Calculations on Ba3Sr4O7 in Immm with HSE06 hybrid DFT yield a computed Eg^dir of 3.84 eV.